We ran PBE0-1/3 on MgCd2ZnO4 (Pm) and found that its calculated band gap is 3.52 eV.
We ran r²SCAN+D3(BJ) on Sn2PtS3Se3 (P3m1) (external pressure of 2 GPa) and found that its lowest optical phonon at the zone centre (negative if imaginary) is 27.99 cm⁻¹.
We ran rev-vdW-DF2 on Sr2Ag2PSb (Amm2) and found that its density of states within about 0.4 eV of the Fermi level is 0.109 states/eV per atom.
We ran PBEsol on SrAgSCl (P4/nmm) (uniaxially strained by +1.2% along [001]) (remark: doubtful) and found that its static permittivity is 29.4.
When MgCdPd3Si (R3m) is calculated with optB88-vdW, the volume is 16.5 Å³/atom.
We ran HSE12 on GeTiO4 (Cc) and found that its calculated smallest direct gap is 6.899 eV.
We ran AM05 on NbVRh2Pt2Zn2 (C222) and found that its density of states within about 0.4 eV of the Fermi level is 0.677 states/eV per atom, its spin polarisation near the Fermi level is 22.30 % and its largest spin moment on one atom is 0.491 μB.
We ran PBEsol+D3(BJ) on CaGa2Se4 (calcium selenogallate) (P-42m) and found that its lowest optical phonon at the zone centre (negative if imaginary) is 52.49 cm⁻¹.
As measured, HgSe (F-43m) has a band gap of 0.0 eV (zero-gap material). We ran LAK on wurtzite mercury selenide and found that its calculated band gap is 0.00 eV.
When PtTlF6 (C2/m) is calculated with rVV10 (remark: doubtful: it relaxed to a cell whose proportions differ from the given one's by over 8%), the bulk modulus is 42 GPa.
We ran TASK on BaLuO6Br (P312) and found that its mean electron mass is 1.05 m_e.
When Sr4O3F2 (C2/m) is calculated with PBEsol, the elastic Debye temperature is 339.6 K.
When Mo2Al (Fmmm) is calculated with BLYP, the calculated band gap is 0.00 eV.
When IrRh (P-6m2) is calculated with r2SCAN, the phonon-limited resistivity at 300 K is 10.7 μΩ cm.
When Sn4Te5 (I4/m) is calculated with r2SCAN, the density of states within about 0.2 eV of the Fermi level is 0.587 states/eV per atom, the shear modulus (Hill average) is 14.01 GPa, the Young's modulus (Hill average) is 37.12 GPa, the elastic constant C11 is 62.01 GPa, the elastic constant C12 is 16.66 GPa and the elastic constant C13 is 21.29 GPa.
When Ag3SF (R3) is calculated with PBEsol (remark: doubtful), the mean electronic relative permittivity is 8.211 and the long-wavelength refractive index (mean over directions) is 2.865.